LaZnSbO (space group P4/nmm), electron transport
functional: HSE06 + SOC
S (300 K, doping 1e+18 cm⁻³): -338 μV/K
S (300 K, doping 1e+19 cm⁻³): -158 μV/K
S (300 K, doping 1e+20 cm⁻³): -42 μV/K